According to DFT (PBEsol), TaNb3O10 [Cm] has a ρ_calc of 5.344 g/cm3, a mean nearest-neighbour distance of 1.927 angstrom, a lattice parameter a of 7.668 angstrom, a b of 7.712 angstrom, a c of 6.793 angstrom and an angle between the a and c axes of the conventional cell of 106.5 °.